Ge(100)-(2×1) fully covered by SH–Ge–Ge–H dimers, all oriented the same way within the row, etch step (*Ge)2(*GeH)Ge(SH) + HF(g) → (*Ge)2(*GeH)GeF + H2S(g) (HF replacing SH), at the Ge that loses its 2.27 Å bond, starting from S at 2.27 Å and Ge at 2.45, 2.46, 2.51 Å, 1.28 nm² surface cell
functional: transition-state theory on HSE06-D3(BJ)//r²SCAN+rVV10 with a ωB97M-V cluster correction
remark: r2SCAN+rVV10 missed its lab check on barriers
log10 of the rate of crossing the barrier in s⁻¹ (from the gas at 1 Torr, per free site, 25 °C): -12.2
log10 of the rate of crossing the barrier in s⁻¹ (from the gas at 1 Torr, per free site, 250 °C): -5.7
log10 of the rate of crossing the barrier in s⁻¹ (from the gas at 1 Torr, per free site, 600 °C): -2.2
log10 of the rate constant of crossing the barrier in s⁻¹ (from the adsorbed state, 25 °C): -8.7
log10 of the rate constant of crossing the barrier in s⁻¹ (from the adsorbed state, 250 °C): 0.4
log10 of the rate constant of crossing the barrier in s⁻¹ (from the adsorbed state, 600 °C): 5.3

SiO$_{2}$ (amorphous) with 2.1 × 10¹⁴ OSiMe3/cm² and 2.1 × 10¹⁴ OH/cm², etch step (*O)3Si(OH) + HCl(g) → (*O)3SiCl + H2O(g) (HCl replacing OH), at the Si atom initially coordinated to four O atoms at 1.60, 1.61, 1.62 and 1.65 Å, breaking the 1.62 Å bond, 1.45 nm² supercell
functional: transition-state theory on rev-vdW-DF2//r²SCAN+rVV10
remark: r2SCAN+rVV10 missed its lab check on barriers; one patch of a glass that a learned potential made; one site of one small amorphous model
log10 of the rate of crossing the barrier in s⁻¹ (from the gas at 1 Torr, per free site, 25 °C): -16.2
log10 of the rate of crossing the barrier in s⁻¹ (from the gas at 1 Torr, per free site, 250 °C): -8.3
log10 of the rate of crossing the barrier in s⁻¹ (from the gas at 1 Torr, per free site, 600 °C): -4.0
log10 of the rate constant of crossing the barrier in s⁻¹ (from the adsorbed state, 25 °C): -10.4
log10 of the rate constant of crossing the barrier in s⁻¹ (from the adsorbed state, 250 °C): -0.8

a-Si$_{3}$N$_{4}$ surface at coverages of 4.3 nm⁻² for NH$_{2}$ and 4.3 nm⁻² for NH, etch step (*N)2(*NH)SiF + H2O(g) → (*N)2SiF(OH)···*NH2 (H2O adding across the Si-N back bond (to *NH)), Si site, starting neighbours F 1.61 Å, N 1.70 Å, N 1.78 Å, N 1.82 Å, 1.16 nm² surface cell
functional: transition-state theory on HSE06-D3(BJ)//r²SCAN+rVV10
remark: r2SCAN+rVV10 missed its lab check on barriers; its edge-sharing tetrahedra may be unusually reactive; one patch of a glass that a learned potential made; one site of one small amorphous model; the surface is metastable, as it has a lower form
log10 of the rate of crossing the barrier in s⁻¹ (from the gas at 1 Torr, per free site, 25 °C): -26.2
log10 of the rate of crossing the barrier in s⁻¹ (from the gas at 1 Torr, per free site, 250 °C): -14.2
log10 of the rate of crossing the barrier in s⁻¹ (from the gas at 1 Torr, per free site, 600 °C): -7.7
log10 of the rate constant of crossing the barrier in s⁻¹ (from the adsorbed state, 25 °C): -25.6
log10 of the rate constant of crossing the barrier in s⁻¹ (from the adsorbed state, 250 °C): -9.3
log10 of the rate constant of crossing the barrier in s⁻¹ (from the adsorbed state, 600 °C): -0.6

AlN(10-10) surface with every top-layer Al capped by one OH and every top-layer N capped by one H, reaction O-H* + Si2Cl6 → O-Si(SiCl3)Cl2* + HCl (first ligand exchange; SiCl3 = trichlorosilyl), 0.93 nm² supercell
functional: transition-state theory on HSE06-D3(BJ)//r²SCAN+rVV10
remark: r2SCAN+rVV10 missed its lab check on barriers; a barrierless path may exist; a lower path may exist
log10 of the rate of crossing the barrier in s⁻¹ (from the gas at 1 Torr, per free site, 100 °C): 3.4
log10 of the rate of crossing the barrier in s⁻¹ (from the gas at 1 Torr, per free site, 200 °C): 2.5
log10 of the rate of crossing the barrier in s⁻¹ (from the gas at 1 Torr, per free site, 300 °C): 2.0
log10 of the rate of crossing the barrier in s⁻¹ (from the gas at 1 Torr, per free site, 400 °C): 1.6
log10 of the rate constant of crossing the barrier in s⁻¹ (from the adsorbed state, 100 °C): 5.9
log10 of the rate constant of crossing the barrier in s⁻¹ (from the adsorbed state, 200 °C): 7.1

H-covered Ge(001)-2×1, reaction Si2H6(g) + H* → Si2H5* + H2(g) (exchange with a surface group; the molecule's Si atom gives one of its own H atoms to the leaving group, and takes the surface's) at a surface Sn atom next to Ge, 2.56 nm² cell
functional: transition-state theory on RPBE//r²SCAN+rVV10
remark: not checked against measurements
log10 of the rate of crossing the barrier in s⁻¹ (from the gas at 1 Torr, per free site, 300 °C): -16.6
log10 of the rate of crossing the barrier in s⁻¹ (from the gas at 1 Torr, per free site, 400 °C): -13.5
log10 of the rate of crossing the barrier in s⁻¹ (from the gas at 1 Torr, per free site, 500 °C): -11.3

clean (10-10) face of ZnO in the wurtzite structure, etch step CH2F2(g) → CH2F (on 1 O and 1 Zn) + F (on 1 Zn), with the surface's Zn-O formed, and Zn-O parted (CH2F2 breaking its C-F bond), cell area 1.34 nm²
functional: transition-state theory on rev-vdW-DF2//r²SCAN+rVV10
remark: not checked against measurements
log10 of the rate of crossing the barrier in s⁻¹ (from the gas at 1 Torr, per free site, 25 °C): -12.9
log10 of the rate of crossing the barrier in s⁻¹ (from the gas at 1 Torr, per free site, 250 °C): -6.5
log10 of the rate of crossing the barrier in s⁻¹ (from the gas at 1 Torr, per free site, 600 °C): -2.9
log10 of the rate constant of crossing the barrier in s⁻¹ (from the adsorbed state, 25 °C): -9.6
log10 of the rate constant of crossing the barrier in s⁻¹ (from the adsorbed state, 250 °C): 0.1
log10 of the rate constant of crossing the barrier in s⁻¹ (from the adsorbed state, 600 °C): 5.2

(111) surface of diamond covered with hydrogen except at the reaction site, reaction H2O(g) → OH* + H* (dissociative adsorption) at two neighbouring top atoms (bare C and bare C), 0.88 nm² supercell
functional: transition-state theory on r²SCAN+rVV10
remark: this method missed its lab check on barriers; a spin crossing wasn't calculated; a structure isn't fully relaxed; its electronic state is in doubt
log10 of the rate of crossing the barrier in s⁻¹ (from the gas at 1 Torr, per free site, 700 °C): 2.3
log10 of the rate of crossing the barrier in s⁻¹ (from the gas at 1 Torr, per free site, 900 °C): 2.5
log10 of the rate of crossing the barrier in s⁻¹ (from the gas at 1 Torr, per free site, 1100 °C): 2.7

hydroxylated anatase TiO$_{2}$(001) with 4.7 terminal OH/nm², reaction OH* + N2H4 → NHNH2* + H2O (surface group's replacement), 1.28 nm² supercell
functional: transition-state theory on HSE06-D3(BJ)//r²SCAN+rVV10
remark: not checked against measurements; a barrierless path may exist; the products lie above the transition state
log10 of the rate of crossing the barrier in s⁻¹ (from the gas at 1 Torr, per free site, 100 °C): 1.6
log10 of the rate of crossing the barrier in s⁻¹ (from the gas at 1 Torr, per free site, 200 °C): 1.3
log10 of the rate of crossing the barrier in s⁻¹ (from the gas at 1 Torr, per free site, 300 °C): 1.1
log10 of the rate of crossing the barrier in s⁻¹ (from the gas at 1 Torr, per free site, 400 °C): 1.0
log10 of the rate constant of crossing the barrier in s⁻¹ (from the adsorbed state, 100 °C): 4.7
log10 of the rate constant of crossing the barrier in s⁻¹ (from the adsorbed state, 200 °C): 6.4

hydroxylated monoclinic HfO2(-111), with 2.3 terminal OH and 2.3 bridging OH per nm², reaction CoCp(CO)2 → Co(C5H5)(CO)* + CO (neutral ligand's displacement), 1.31 nm² cell
functional: transition-state theory on HSE06-D3(BJ)//r²SCAN+rVV10
remark: not checked against measurements; a spin crossing wasn't calculated; its electronic state is in doubt; the barrier may be largely the molecule's release from another site; the products lie above the transition state
log10 of the rate of crossing the barrier in s⁻¹ (from the gas at 1 Torr, per free site, 100 °C): -3.0
log10 of the rate of crossing the barrier in s⁻¹ (from the gas at 1 Torr, per free site, 200 °C): -2.2
log10 of the rate of crossing the barrier in s⁻¹ (from the gas at 1 Torr, per free site, 300 °C): -1.7
log10 of the rate of crossing the barrier in s⁻¹ (from the gas at 1 Torr, per free site, 400 °C): -1.3
log10 of the rate constant of crossing the barrier in s⁻¹ (from the adsorbed state, 100 °C): -2.7
log10 of the rate constant of crossing the barrier in s⁻¹ (from the adsorbed state, 200 °C): 0.9

amorphous HfOF$_{2}$ model, ligand transfer F* + SiCl2(CH3)2 → Cl* + SiFCl(CH3)2, which hands Cl to a top Hf atom (originally bonded to 6 F), 1.39 nm² supercell
functional: transition-state theory on RPBE//r²SCAN+rVV10
remark: r2SCAN+rVV10 missed its lab check on barriers; one site of one small amorphous model; the barrier may be largely the molecule's release from another site
log10 of the rate of crossing the barrier in s⁻¹ (from the gas at 1 Torr, per free site, 150 °C): -13.3
log10 of the rate of crossing the barrier in s⁻¹ (from the gas at 1 Torr, per free site, 250 °C): -10.7
log10 of the rate of crossing the barrier in s⁻¹ (from the gas at 1 Torr, per free site, 350 °C): -9.0

H-saturated Si(100)-2×1 (two H per dimer, one on each Si), reaction Si-H* + AlMe3 → Si-Me* + AlHMe2 (ligand's swap with surface hydrogen), cell area 1.18 nm²
functional: transition-state theory on r²SCAN+rVV10
remark: not checked against measurements
log10 of the rate of crossing the barrier in s⁻¹ (from the gas at 1 Torr, per free site, 100 °C): -7.0
log10 of the rate of crossing the barrier in s⁻¹ (from the gas at 1 Torr, per free site, 200 °C): -5.6
log10 of the rate of crossing the barrier in s⁻¹ (from the gas at 1 Torr, per free site, 300 °C): -4.6
log10 of the rate of crossing the barrier in s⁻¹ (from the gas at 1 Torr, per free site, 400 °C): -4.0
log10 of the rate constant of crossing the barrier in s⁻¹ (from the adsorbed state, 100 °C): -0.9
log10 of the rate constant of crossing the barrier in s⁻¹ (from the adsorbed state, 200 °C): 1.8

clean In$_{0.5}$Ga$_{0.5}$As(110), etch step *AsH + HBr(g) → Br (on 1 In) + *AsH-H (HBr splitting its H-Br bond; once the site has reacted with 1 HBr), cell area 1.46 nm²
functional: transition-state theory on rev-vdW-DF2//r²SCAN+rVV10
remark: not checked against measurements; a barrierless path may exist; a lower path may exist; the alloy is an ordered stand-in
log10 of the rate of crossing the barrier in s⁻¹ (from the gas at 1 Torr, per free site, 250 °C): 2.8
log10 of the rate of crossing the barrier in s⁻¹ (from the gas at 1 Torr, per free site, 600 °C): 3.1
log10 of the rate constant of crossing the barrier in s⁻¹ (from the adsorbed state, 25 °C): 1.6
log10 of the rate constant of crossing the barrier in s⁻¹ (from the adsorbed state, 250 °C): 6.6
log10 of the rate constant of crossing the barrier in s⁻¹ (from the adsorbed state, 600 °C): 9.4